OH-terminated α-quartz SiO₂(0001) (geminal silanols, 9.7 OH/nm²), etch step (*O)2SiF2 + H2(g) → (*O)SiHF2 + *OH (H2 breaking the Si-O back bond), 1.44 nm² cell
functional: r2SCAN+rVV10
E_HOMO (slab, before reaction, vs. vacuum): -8.17 eV
lowest unoccupied orbital energy of the initial slab on the absolute vacuum scale: -1.95 eV
transition-state shift in the cell's outward dipole moment, referenced to the surface before the step: 0.05 e Å